Crystal & Space group & Case & Method & Remark & Result \\
\hline
a-InGaZnO4 at a low density of 5.24 g/cm³ & - & O atom (neighbours Zn at 2.00 Å (which has 5 O), In at 2.04 Å (5 O), In at 2.05 Å (5 O)), melt-quench model no. 2, without defects, 1 eV smearing, energy calibration from the experimental ZnO peak position & r²SCAN with half a core hole & not checked against measurements; a learned potential made the glass & maximum cross-section σ_max of the 1st of 4 O K-edge absorption peaks 0.95 Mb; oxygen K-edge photoabsorption cross section at peak 2 of 4 0.82 Mb; O K-edge absorption cross section at the 3rd of 4 peaks 0.64 Mb; σ_abs at the 4th of 4 O K-edge maxima 0.44 Mb \\
monoclinic hafnium oxide & P2_1/c & oxygen vacancy defect, O site surrounded by 3 Hf atoms averaging 2.08 Å away, m_tot(q = +2) = 0 μB, m_tot(q = +1) = 1 μB & DD-r²SCAN & such values missed their lab check & reorganisation energy λ for q = +2, starting at the q = +1 equilibrium geometry 1.30 eV; Huang–Rhys factor S for relaxation in charge state +2 from the geometry of charge state +1 44; ħω_eff, charge state q = +2, along the +2/+1 configuration coordinate 25 meV; reorganisation energy λ for q = +1, starting at the q = +2 equilibrium geometry 1.30 eV; Huang–Rhys factor S for relaxation in charge state +1 from the geometry of charge state +2 42; ħω_eff, charge state q = +1, along the +2/+1 configuration coordinate 26 meV \\
a-SiO2 with a surface OH coverage of 4.1 per nm² & - & Hf(NO3)4 adsorbed on a full inhibitor layer of (dimethylamino)trimethylsilane (bound by SiMe3(NMe2) + H* → SiC3H9* + C2H7N; 2.8 per nm²), less one molecule per cell,, surface cell area 1.45 nm², p = 10 Pa & transition-state theory on r²SCAN+rVV10 & not checked against measurements; one patch of a glass that a learned potential made; the slab has a lower form; with estimated vibrations & log10 θ_eq of the intact molecule at 250 °C, neglecting reactions -6.4 \\
ruthenium (Ru) & - & Vac(Ru)-mediated Co(Ru) diffusion, path: the lowest for long-range travel & DFT-r2SCAN & a rival form or path lies close; the same calculation in PBEsol missed its lab check & migration volume (positive if pressure raises the barrier) 2.1 Å^3; dE_m/dε for in-plane biaxial strain, (001) plane (ε > 0 in tension) -79 meV/%; minimum strain derivative of the migration barrier over orientations, uniaxial stress along [100] (tensile strain positive) -57 meV/%; maximum strain derivative of the migration barrier over orientations, uniaxial stress along [100] (tensile strain positive) 18 meV/% \\
S at the Σ3 (111)[1-10] symmetric tilt grain boundary in bcc Mo & - & interstitial segregant, 2.91 atoms/nm² of boundary & DFT-r2SCAN & - & nearest-neighbor S-Mo distance (shortest) 2.27 angstrom; Bader charge on the sulfur solute -1.18 e; change in grain boundary normal expansion with respect to the clean boundary 0.31 angstrom \\
cyclo[CCCHCHCHCH]* → CCHCHCHCHC* on Ir(111) & - & - & rev-vdW-DF2 & this method missed its lab check & E_TS − E_IS, with the adsorbed reactant as initial state 1.00 eV \\
bare a-Al2O3 & - & reaction Hf(NMe2)4 → Hf(NMe2)3* + NMe2* (Hf(NMe2)4 = tetrakis(dimethylamido)hafnium) at a full inhibitor layer of (dimethylamino)trimethylsilane (bound by SiMe3(NMe2) → SiC4H12N* + CH3*; 0.9 per nm²), simulation cell cross-section 1.11 nm² & ωB97M-V//r²SCAN+rVV10 & not checked against measurements; an unconfirmed saddle; one patch of a glass that a learned potential made & energy of the transition state with respect to the separated reactants -0.02 eV; activation energy from the adsorbed state 1.22 eV \\
reaction MoF* + H* → Mo* + HF* on Mo/N-terminated β-Mo2N(001) & - & - & rev-vdW-DF2 & this method missed its lab check; the saddle is only one stage's, and another may be higher; DFT didn't follow the whole path & activation barrier from reactants adsorbed at infinite separation 2.32 eV \\
gaseous diethyl ether (Et2O) & - & O atom (bonded to 2 C), isolated molecule & r²SCAN ΔSCF on r²SCAN+rVV10 geometries & - & E_B(O 1s) (E_vac = 0, calibrated to one experimental line) 538.06 eV; O 1s CLS relative to O coordinated to 2 H in an isolated H2O molecule -1.84 eV; initial-state O 1s chemical shift referenced to O bonded to 2 H atoms in the free H2O molecule -0.16 eV; O 1s BE shift due to final-state effects, referenced to O with 2 bonded H neighbors in H2O vapor -1.68 eV \\
the gas-phase dissociative ionization e⁻ + RhCp(C2H4)(CO) → RhCp(CO)⁺ + C2H4 + 2 e⁻ & - & - & ωB97M-V//ωB97X-D3(BJ) & not checked against measurements & thermodynamic threshold energy at 0 K 8.63 eV \\
amorphous Al2O3 on amorphous InGa3Zn2O8 & - & In atom (bonded to 6 O at 2.06 to 2.34 Å; 5.2 Å into the amorphous InGa3Zn2O8 from the interface) in a stack & HSE06 ΔSCF & atoms' shifts narrowly missed their lab check; one small model of the interface & In 3d binding energy shift relative to the average inside the amorphous InGa3Zn2O8 -0.37 eV \\
initially bare wurtzite ZnO(10-10), after adsorbing 8.9 HF per nm² & - & 1.34 nm² cell & r²SCAN+rVV10 & a rebuilt layer, which a real surface needn't reach & average Bader charge on added F atoms coordinated to 2 Zn -0.76 e; ⟨d(F–Zn)⟩ for added F bonded to 2 Zn 1.938 angstrom \\